{"formula": "BPt3", "sg": "P6322", "xc": "DFT-r2SCAN", "density of states at the Fermi energy including spin-orbit interaction [per eV per atom]": 0.36, "atomisation energy per atom including spin-orbit effects [eV atom⁻¹]": 5.56}
{"formula": "F12NaSc4", "sg": "I4/mmm", "xc": "DFT-r2SCAN", "local magnetic moment on Sc [μB]": 0.16}